[PET-OMat-S (machine-learned potential)] Mn₆IrPt (P6̄m2, #187), +1.5% (0001) biaxial strain: strain energy = 5.744 meV per atom, average of the two in-plane principal stresses (tension taken as positive) = 4.841 GPa
[MACE-MPA-0 (machine-learned potential)] CePbGa₂O₆ (R32, #155), [0001] axis strained uniaxially by -2.25%: strain energy = 4.185 meV per atom, uniaxial stress (tension positive) = -4.918 GPa
[GGA-PBEsol] ordered Sc₀.₂₅In₀.₇₅N (P3m1, #156), +1.6% biaxial strain in (0001), no Poisson relaxation: strain energy = 7.225 meV per atom, average of the two in-plane principal stresses (tension taken as positive) = 5.063 GPa
[GGA-PBEsol] AlBN₂ (P3m1, #156), +1.5% (0001) biaxial strain: strain energy = 5.991 meV per atom, average of the two in-plane principal stresses (tension taken as positive) = 7.804 GPa
[MACE-MPA-0 (machine-learned potential)] α-MnS (Fm3̄m, #225), -2.4% (001) biaxial strain (remark: not the ground state): strain energy = 8.417 meV per atom, average of the two in-plane principal stresses (tension taken as positive) = -3.584 GPa
[optB88-vdW] NbP (I4₁md, #109), -3% (001) biaxial strain: strain energy = 33.17 meV per atom, average of the two in-plane principal stresses (tension taken as positive) = -11.22 GPa
[GGA-PBEsol] AuAg₉In₂ (Cmmm, #65), [100] axis strained uniaxially by +1.6% (remark: doubtful): strain energy = 1.526 meV per atom
[DFT-LDA] PbO (Pmn2₁, #31), +1.5% (010) biaxial strain (remark: doubtful): strain energy = 3.915 meV per atom, average of the two in-plane principal stresses (tension taken as positive) = 2.355 GPa
[PET-OMAD-S+D3(BJ) (machine-learned potential)] 4H-SiC, +2.4% (0001) biaxial strain: strain energy = 20.61 meV per atom, average of the two in-plane principal stresses (tension taken as positive) = 12.90 GPa
[GGA-PBEsol] ordered W₀.₇₅Mo₀.₂₅O₃ (P4, #75), -1.5% (001) biaxial strain: strain energy = 3.515 meV per atom, average of the two in-plane principal stresses (tension taken as positive) = -2.489 GPa
[GGA-PBEsol] W₂MoS₃Se₃, two-dimensional structure, uniaxial strain ε_yy = +2.4%, y in-plane and ⊥ shortest lattice vector: strain energy = 6.251 meV per atom, uniaxial stress (tension positive) = 2.922 N/m
[PET-OMat-S (machine-learned potential)] TiMoN₂ (P6̄, #174), +4.5% (0001) biaxial strain: strain energy = 68.62 meV per atom, average of the two in-plane principal stresses (tension taken as positive) = 21.61 GPa
[GGA-PBEsol] BaTeSe (Fmmm), +1% biaxial strain in the (010) plane, other dimensions held: strain energy = 1.628 meV per atom, average of the two in-plane principal stresses (tension taken as positive) = 0.927 GPa
[GGA-PBE] Ta₂NbAsO₁₀ (Amm2, #38), +3% (001) biaxial strain: strain energy = 15.21 meV per atom, average of the two in-plane principal stresses (tension taken as positive) = 4.866 GPa
[GFN1-xTB (tight binding)] Al3PAs2 (P3m1), +1.5% biaxial strain in the (11-20) plane: strain energy = 3.844 meV per atom, average of the two in-plane principal stresses (tension taken as positive) = 1.880 GPa
[MACE-MPA-0 (machine-learned potential)] Cu₂ZnSnO₄ (P3̄m1, #164), -2.4% (0001) biaxial strain: strain energy = 7.870 meV per atom, average of the two in-plane principal stresses (tension taken as positive) = -3.859 GPa
[CHGNet 0.3.0+D3(BJ) (machine-learned potential)] Ba₅P₄ (Pnma, #62), [001] axis strained uniaxially by +0.8% (remark: doubtful): strain energy = 0.122 meV per atom, uniaxial stress (tension positive) = 0.163 GPa
[PET-OMat-S (machine-learned potential)] InGa2PAs2 (P3m1), +1% uniaxial strain along [11-20]: strain energy = 0.600 meV per atom, uniaxial stress (tension positive) = 0.798 GPa
[DFT-LDA] BiSb3Se6 (R3m), -4.5% biaxial strain in the (0001) plane: strain energy = 35.95 meV per atom, average of the two in-plane principal stresses (tension taken as positive) = -5.047 GPa
[DFT-LDA] CdZnSe2 (R3m), -1% biaxial strain in the (0001) plane: strain energy = 1.791 meV per atom, average of the two in-plane principal stresses (tension taken as positive) = -1.075 GPa
[MACE-MPA-0 (machine-learned potential)] VNbC₂ (P6̄m2, #187), -4.5% biaxial strain in (0001), no Poisson relaxation: strain energy = 104.4 meV per atom, average of the two in-plane principal stresses (tension taken as positive) = -39.69 GPa
[DFT-LDA] In₃GaSe₃S (P3m1, #156), +3% biaxial strain in (0001), no Poisson relaxation: strain energy = 14.17 meV per atom, average of the two in-plane principal stresses (tension taken as positive) = 2.672 GPa
[r²SCAN] β-tridymite SiO₂ (P6₃/mmc, #194), [112̄0] axis strained uniaxially by -1.2%: strain energy = 1.311 meV per atom, uniaxial stress (tension positive) = -1.943 GPa
[CHGNet 0.3.0 (machine-learned potential)] eta-Fe₅Si₃, -1% (0001) biaxial strain: strain energy = 1.716 meV per atom, average of the two in-plane principal stresses (tension taken as positive) = -2.166 GPa
[rev-vdW-DF2] ZrSn₂S₆ (C2/m, #12), -2.25% (001) biaxial strain: strain energy = 10.95 meV per atom, average of the two in-plane principal stresses (tension taken as positive) = -3.390 GPa
[PET-OMat-S (machine-learned potential)] Nb₃W₂Mo₂ (Fmm2, #42), +0.75% (001) biaxial strain: strain energy = 1.908 meV per atom, average of the two in-plane principal stresses (tension taken as positive) = 2.328 GPa
[GGA-PBE] In3AlP2As2 (Pmm2), +3% biaxial strain in the (001) plane, other dimensions held: strain energy = 18.16 meV per atom, average of the two in-plane principal stresses (tension taken as positive) = 3.455 GPa
[SevenNet-0 (machine-learned potential)] Hf2TiGeO8 (Cm), +1% biaxial strain in the (001) plane: strain energy = 2.232 meV per atom, average of the two in-plane principal stresses (tension taken as positive) = 2.650 GPa
[PET-OMAD-S (machine-learned potential)] Sb₂S₃, two-dimensional structure, biaxial in-plane strain ε = +1.5%: strain energy = 1.962 meV per atom, mean in-plane stress (σ_xx + σ_yy)/2 (negative in compression) = 0.491 N/m
[GFN1-xTB (tight binding)] CaF2-type CoSi₂, -2.25% biaxial strain in (110), no Poisson relaxation: strain energy = 17.53 meV per atom, average of the two in-plane principal stresses (tension taken as positive) = -9.971 GPa
[PET-OMat-S (machine-learned potential)] TiCo (Pm-3m), -4.5% biaxial strain in the (001) plane, other dimensions held (remark: not the ground state): strain energy = 58.61 meV per atom, average of the two in-plane principal stresses (tension taken as positive) = -17.17 GPa
[GGA-PBEsol] AlIn₃NSb₃ (R3m, #160), +2.4% biaxial strain in (0001), no Poisson relaxation: strain energy = 11.42 meV per atom, average of the two in-plane principal stresses (tension taken as positive) = 2.655 GPa